DFT results

[r²SCAN] Ge₄Si₄TaTi₂V (C222): DOS within ~0.4 eV of E_F = 0.321 states/eV per atom, E_mix (ref. TiTaGe₂Si₂ and TiVGe₂Si₂, both F222) = 2.201 meV/atom
[r²SCAN] B2 ScAl (Pm-3m), W substituting for Sc, 1 in 16: DOS within ~0.4 eV of E_F = 0.619 states/eV per atom
[RPBE] Al₃Ru₂ (I4/mmm), substitutional Ga on the Al site (next to 9 Al and 5 Ru), doped with 16.7% gallium: DOS within ~0.4 eV of E_F = 0.356 states/eV per atom
[GGA-PBE] C54-Si₂Ti, neutral Ti-site vacancy, 36 atoms per supercell: DOS within ~0.4 eV of E_F = 0.416 states/eV per atom
[LAK] Nb₆PbSn (Pm3̄) (remark: doubtful): DOS within ~0.4 eV of E_F = 0.971 states/eV per atom
[GGA-PBE] MoReS₂Te₂ (Imm2), substitutional As on the S site (next to 2 Mo and 1 Re), 1 out of 8: DOS within ~0.4 eV of E_F = 0.461 states/eV per atom
[DFT-LDA] A15 Nb3Ge (Pm-3n) (remark: doubtful): DOS within ~0.4 eV of E_F = 1.060 states/eV per atom
[r²SCAN] CRe₂ (P6₃/mmc), neutral C-site vacancy, 24 atoms per supercell: DOS within ~0.4 eV of E_F = 0.353 states/eV per atom
[MS2] SbSe₄V (P6̄m2): DOS within ~0.4 eV of E_F = 0.402 states/eV per atom, electron spin polarization in an energy window around E_F = 16.98 %, maximum local spin moment = 1.104 μ_B
[r2SCAN+D3(BJ)] rock-salt CHf (Fm3̄m), substitutional Si on the C site, 1 out of 27: DOS within ~0.4 eV of E_F = 0.127 states/eV per atom
[GGA-PBEsol] FeRu₃ (Pm3̄m): DOS within ~0.4 eV of E_F = 1.157 states/eV per atom, electron spin polarization in an energy window around E_F = -11.78 %, VRH shear modulus G = 181.5 GPa, Hill Young's modulus E_H = 452.1 GPa, highest Γ-point phonon frequency of the simulation cell = 183.0 cm^-1, maximum local spin moment = 1.316 μ_B
[GGA-PBEsol] LaNaNi₄Si₂ (P6̄m2), neutral Na self-interstitial, 32 atoms per supercell: DOS within ~0.4 eV of E_F = 0.630 states/eV per atom
[DFT-LDA] CoNi₂S₄ (I4₁/amd), neutral interstitial C, 28 atoms per supercell: DOS within ~0.4 eV of E_F = 0.564 states/eV per atom
[GGA-PBE] CW₂ (P3̄1m), neutral W self-interstitial, 27 atoms per supercell: DOS within ~0.4 eV of E_F = 0.459 states/eV per atom
[r²SCAN] D022 NbPd₃ (I4/mmm): DOS within ~0.4 eV of E_F = 0.464 states/eV per atom
[GGA-PBE] A15 Cr₃Si, neutral Si-on-Cr antisite defect, 32 atoms per supercell: DOS within ~0.4 eV of E_F = 0.724 states/eV per atom
[rev-vdW-DF2] Pt₃Se₅Te (P3m1), substitutional Al on the Pt site (site 2 of 3), 1 out of 12: DOS within ~0.4 eV of E_F = 0.263 states/eV per atom
[GGA-PBEsol] Si3C (R3m): DOS within ~0.4 eV of E_F = 0.229 states/eV per atom
[GGA-PBEsol] K3Pb (Pm-3m) (remark: doubtful): DOS within ~0.4 eV of E_F = 0.871 states/eV per atom, mixing energy relative to K and Pb in the Fm3̄m structure = 10.34 meV/atom
[GGA-PBEsol] Mn₂Ni₅Pt (P4/mmm): DOS within ~0.4 eV of E_F = 1.105 states/eV per atom, electron spin polarization in an energy window around E_F = 16.69 %, maximum local spin moment = 3.236 μ_B
[r²SCAN] face-centered cubic Li: DOS within ~0.4 eV of E_F = 0.476 states/eV per atom, VRH shear modulus G = 5.41 GPa, Hill Young's modulus E_H = 14.29 GPa, single-crystal elastic constant C11 = 15.62 GPa, single-crystal elastic constant C12 = 11.93 GPa, single-crystal elastic constant C44 = 10.70 GPa [lab value: Li (Im-3m): shear modulus = 4.22 GPa; Li (phase not stated): Young's modulus = 11.5 GPa (83 K, low reliability)]
[GGA-PBEsol] Hf3ZrN4 (Cmmm), under +0.75% of biaxial strain in the (001) plane ({110} on the underlying cubic axes): DOS within ~0.4 eV of E_F = 0.300 states/eV per atom
[GGA-PBE] Al₅Ga₂ (R3̄m), substitutional Pb on the Al site (site 2 of 3), doped with 5% lead: DOS within ~0.4 eV of E_F = 0.396 states/eV per atom
[r²SCAN] AgAl₅Cu₄ (Cm), neutral Al-on-Cu antisite defect (next to 7 Al and 4 Cu), 30 atoms per supercell: DOS within ~0.4 eV of E_F = 0.216 states/eV per atom